With DFT-PBEsol, we obtain for substitutional copper on the nickel site in Ni4 U1 Zn1 (space group F-43m) (1-in-16 replacement) a density of states within about 0.4 eV of the Fermi level of 1.434 states/eV per atom.
With DFT-r2SCAN, we obtain for Na substituting for Li (next to 4 Li and 4 Si) in Li2ZnSi (space group F-43m) (1 in 16) a lattice constant a of 6.051 Å, a mean distance from the doped site to its 8 nearest neighbours of 2.681 Å and a change in volume per atom of 2.587 %.
Calculations on the (10-10) surface of CaTaN2 (space group R-3m) (5.4 Å film) with DFT (LDA) yield a density of states within about 0.2 eV of the Fermi level of 0.348 states/eV per atom.
With DFT-r2SCAN, we obtain for substitutional gallium on the indium site (site 4 of 4) in As3 B1 In2 (space group P3m1) (1-in-16 replacement) a substitution energy of -0.40 eV.